Simulation summary

| Formula | Space group | Functional | Remark | Formation energy from the elements [eV atom⁻¹] |
|---|---|---|---|---|
| Sr3HfTi2O9 | P4/mmm | DFT (PBE) | - | -3.16 |
| cubic NbZrBa$_{2}$O$_{6}$ | Fm$\bar{3}$m | DFT (PBE) | - | -3.05 |
| WV3Si2Ge2 | Pm | vdW-DF-cx | doubtful: it includes the strain energy of another functional's geometry | -0.17 |
| tetragonal NaCaO$_{2}$ | P4/mmm | DFT-LDA | doubtful: it includes the strain energy of another functional's geometry | -2.04 |